Calculated properties

1. boron grain boundary diffusion in fcc rhodium at the Σ9 (221)[1-10] symmetric tilt GB: DFT-PBEsol (remark: the same calculation in r2SCAN missed its lab check) energy barrier for interstitial boron migration parallel to [1-10] 0.43 eV, energy barrier for interstitial boron migration parallel to [11-4] 2.69 eV
2. B diffusion along the coincidence interface of Rh(111) with Ti-terminated TiN(111), matched at 16:13 surface cells, rotated by 13.9°, TiN strained by -0.4% and -0.4%: DFT-PBEsol (remark: the same calculation in r2SCAN missed its lab check; an idealized interface) energy barrier for interstitial boron migration parallel to [-101] 2.03 eV, energy barrier for interstitial boron migration parallel to [1-21] 2.03 eV